r2SCAN+rVV10 gives Cs3PdClF4 (Imm2) a net magnetization of 0.00 μB per atom.
r2SCAN predicts that CsLa2CuTeSe3 (Cmcm) has a net magnetization of 0.00 μB per atom.
r2SCAN gives InSbF6 (R-3) a net magnetization of 0.00 μB per atom.
r2SCAN gives CdPoF6 (R-3) a net magnetization of 0.00 μB per atom.
r2SCAN gives LuRh3Be2 (P6/mmm) a net magnetization of 0.00 μB per atom.
PBEsol predicts that Li2Pd (I4/mmm) has a net magnetization of 0.00 μB per atom.
rev-vdW-DF2 predicts that YPI (C2/m) has a net magnetization of 0.00 μB per atom.
r2SCAN+rVV10 predicts that RbK2As (Fm-3m) has a net magnetization of 0.00 μB per atom.
PBEsol gives Pd2PtH2 (I-4m2) a net magnetization of 0.00 μB per atom.
r2SCAN+rVV10 gives BiThSe (P4/nmm) a net magnetization of 0.00 μB per atom.
r2SCAN predicts that Ba3Ag2 (Cmmm) has a net magnetization of 0.17 μB per atom.
r2SCAN predicts that Heusler ScPd2Sn has a net magnetization of 0.00 μB per atom.
r2SCAN predicts that Mg2Co5SiB2 (P4/mbm) has a net magnetization of 0.00 μB per atom.
r2SCAN predicts that PbBiO2Br (P4/mmm) has a net magnetization of 0.00 μB per atom.
r2SCAN+rVV10 predicts that Na3VO4 (Pmn21) has a net magnetization of 0.00 μB per atom.
r2SCAN+rVV10 predicts that TlTe (R-3m) has a net magnetization of 0.00 μB per atom.
r2SCAN+rVV10 predicts that MgZn2BN3 (P63mc) has a net magnetization of 0.00 μB per atom.
r2SCAN gives HgTl2Sb (P4/nmm) a net magnetization of 0.00 μB per atom.
r2SCAN gives NbNi5Ga4 (P-3m1) a net magnetization of 0.00 μB per atom.
r2SCAN+rVV10 predicts that NbNBr2 (P21/m) has a net magnetization of 0.00 μB per atom.
r2SCAN gives Cs3GaWO6 (P2/m) a net magnetization of 0.00 μB per atom.
r2SCAN predicts that HfZr2Ti (P-6m2) has a net magnetization of 0.00 μB per atom.
r2SCAN predicts that TbPO4 (Cmcm) (remark: 4f moments left out) has a net magnetization of 0.00 μB per atom.
r2SCAN+rVV10 gives K2GeBr2Cl2 (Pbam) a net magnetization of 0.00 μB per atom.
r2SCAN+D4 predicts that Sc2Te2ICl (P21/m) has a net magnetization of 0.00 μB per atom.
PBEsol predicts that Sr2(CO3)(SeO3) (Pm) has a net magnetization of 0.00 μB per atom.
r2SCAN+rVV10 predicts that Ba(SeCN)2 (C2/c) has a net magnetization of 0.00 μB per atom.
r2SCAN predicts that V3OsSi4 (R3) has a net magnetization of 0.00 μB per atom.
r2SCAN+rVV10 gives MgAl2Te4 (R-3m) a net magnetization of 0.00 μB per atom.
PBEsol predicts that NaZr2Se3 (P-6m2) has a net magnetization of 0.00 μB per atom.
r2SCAN+rVV10 gives Cs2Br3Cl3 (R3m) a net magnetization of 0.00 μB per atom.
r2SCAN gives LiTaMoO6 (Pbcn) a net magnetization of 0.00 μB per atom.